DFT results

rev-vdW-DF2//r2SCAN+rVV10 run on otherwise H-terminated Si(001)-(2×1) with rebonded SB steps, reaction PH2C(CH3)3(g) → PH2* + C(CH3)3* (dissociative adsorption) at two neighbouring rebonded atoms at a step's foot (bare Si and bare Si), 4.73 nm² simulation cell (remark: not checked against measurements) finished: adsorption energy before reaction (negative if bound) = -1.69 eV, reaction energy (from the separated reactants to the product) = -2.81 eV
PBEsol on HSE06 geometries run on rutile titanium dioxide (P4₂/mnm), Ag at the Ti position, charge -2, spin 1/2, about C2h symmetry, nucleus: Ti with 6 O at 1.85 to 2.00 Å, 3.58 Å from the atom with the most spin, mean of 4 alike (remark: hardly checked against measurements for such a metal) finished: isotropic ⁴⁷Ti hyperfine coupling a = 0.44 MHz, axial ⁴⁷Ti hyperfine coupling b (A∥ = a + 2b) = -0.23 MHz